Simulation summary

Formula; System; Functional; Remark; Shortest F-Ti bond length between adsorbate and surface [Å]
atomic F adsorbed on bare C54-TiSi2(001); areal density of adsorbates: 0.64 nm⁻²; rev-vdW-DF2; "the thin slab distorts; the surface is metastable, as it has a lower form"; 1.81
HF on clean Ti(0001); coverage 0.84 per nm², reacted: split into F (on Ti) and H (on Ti), 1 F-H bond opened; RPBE; the slab's magnetism is unchecked; 2.12